Compound & Symmetry & Theory & DOS within ~0.2 eV of E$_{F}$ [states/eV per atom] & DOS spin polarization near E$_{F}$ [%] & Largest atomic spin magnetic moment [μB] \\
\hline
NdIrP & No. 109 & N12 & 1.086 & 45.42 & 3.069 \\